Computed values

According to hybrid DFT (HSE06), Cs2Ga6Ge3Te14 [P-3m1] has a calculated band gap of 0.99 eV.
At the r²SCANh, of the electrons alone, at long wavelengths level, SrIn2P2 [P63/mmc] shows a linear birefringence of 0.089 and a refractive index of 3.070.